DFT results

Formula  Space group  Case  Functional  Remark  Net spin moment of the cell [μB]  Largest spin moment on one atom [μB]
In$_4$O$_8$Sn  C2/m  neutral indium vacancy (4-fold site), 26-atom cell  PBEsol  -  3  0.701
In4Ga2PAs5  Pmm2  neutral As vacancy (site 5 of 5), 24-atom cell  PBE0  doubtful  0.002  0.001
1T-VSe2  P-3m1  Pb substituting for V, 25% Pb  HSE03  -  3.483  1.758
cristobalite-like GeSe2  I-42d  Rh substituting for Ge, 1 in 10  HSE06  -  1  0.473